First-principles data

DFT-r2SCAN gives SnO2 (P42/mnm) with W on 4.17% of the Sn sites (1.1×10²¹ cm⁻³) (periodic array of neutral dopants, at the undoped r2SCAN lattice, no spin-orbit coupling) (remark: not checked against measurements; dopant states pin the Fermi level, so the carrier count is an estimate) a mean energy of the third-lowest majority-spin W d level in the conduction band (above the valence band edge) of 3.48 eV, a bottom of the third-lowest majority-spin W d level in the conduction band (above the valence band edge) of 3.46 eV, a top of the third-lowest majority-spin W d level in the conduction band (above the valence band edge) of 3.51 eV, a filling of the third-lowest majority-spin W d level in the conduction band of 0.0 % and a share on W of the third-lowest majority-spin W d level in the conduction band of 72 %. rev-vdW-DF2//r2SCAN+rVV10 predicts that the reaction O-H* + NbF5 → O-NbF4* + HF (first ligand exchange) on α-cristobalite SiO2(101) slab with 4.9 single Si–OH groups per square nanometer of surface (1.63 nm² cell) (remark: r2SCAN+rVV10 missed its lab check on barriers) has an E(TS) − E(adsorbed reactants) of 0.63 eV, a transition-state energy relative to the separated reactants of -0.43 eV, a reverse activation barrier E_a,r with respect to the adsorbed products of 0.48 eV and an overall energy barrier including desorption (largest rise from any state to a subsequent one) of 1.08 eV. PBEsol ΔSCF on r2SCAN geometries gives a defect pair of Mg incorporated on the Al sublattice and an O vacancy in alpha-Al2O3 (R-3c, No. 167) (charge +1, atom: Mg with 5 O at 1.91 to 2.06 Å, part of the defect) (remark: such values missed their lab check, which had only other elements; the frozen core may make Mg's shifts 10 to 20% too large) a Mg 2p XPS chemical shift vs. Mg on the Al site (q = -1) of 1.37 eV. HSE06 ΔSCF on r2SCAN+rVV10 geometries gives a C atom (in C6H15O3Si; bonded to H, O and C, and to Si of the surface) of reacted Si(OEt)4 (split into C6H15O3Si (on Si) and C2H5O (on Si)) on bare (100)-oriented silicon surface with asymmetric dimers in a primitive (2×2) pattern (coverage 0.85 per nm²) (remark: its lab check passed, but had no case like this; other products may be lower) a C 1s core ionization energy (relative to the vacuum level of the surface with no adsorbate, calibrated using one experimental peak) of 291.27 eV.